| Formula | Case | Functional | Remark | Enthalpy relative to the separated reactants at 298 K [kJ mol⁻¹] |
|---|---|---|---|---|
| pre-reactive complex for the protonolysis reaction NbClF₄ + HCl → NbCl₂F₃ + HF in the gas phase | S = 0 | r2SCAN-D4//ωB97X-D3(BJ) | not checked against measurements | -24.2 |
| the product complex of the gas-phase ligand exchange IrCl(CO)3 + Al(C2H5)3 → Ir(C2H5)(CO)3 + Al(C2H5)2Cl | singlet | r2SCAN-D4//ωB97X-D3(BJ) | not checked against measurements | -145.1 |
| product complex of the gas-phase protolysis Rh(EtCp)(chd) + CH3OH → Rh(CH3O)(chd) + EtCpH | singlet; EtCpH: 1-ethylcyclopentadiene, chd: 1,3-cyclohexadiene | ωB97M-V//ωB97X-D3(BJ) | not checked against measurements | 94.5 |
| pre-reactive complex for the protonolysis reaction Sc(CH₃O)Cl₂ + CH₃OH → Sc(CH₃O)₂Cl + HCl in the gas phase | S = 0 | PBE0-D3(BJ)//ωB97X-D3(BJ) | not checked against measurements | -117.9 |
| complex between the products NiClI and HCl of the gas-phase NiCl₂ + HI protolysis | triplet state | ωB97M-V//ωB97X-D3(BJ) | not checked against measurements | -51.6 |
| the reactant complex of the gas-phase reaction HfCp2Cl2 + Si(NH2)4 → Hf(NH2)Cp2Cl + SiCl(NH2)3 | singlet; second reactant: a molecular model of an amino group; surface modeled: silicon nitride | PW6B95-D3(BJ)//ωB97X-D3(BJ) | not checked against measurements | -35.7 |
| product complex of the gas-phase reaction Hf(N(CH₃)₂)4 + Si₂H₆ → Hf(N(CH₃)₂)3(SiH₃) + SiH₃N(CH₃)₂ (silylation) | S = 0 | ωB97M-V//ωB97X-D3(BJ) | not checked against measurements | -11.1 |
| pre-reactive complex for the protonolysis reaction Zn(C₂H₅)(OH) + H₂O → Zn(OH)₂ + C₂H₆ in the gas phase | S = 0 | ωB97M-V//ωB97X-D3(BJ) | not checked against measurements | -44.7 |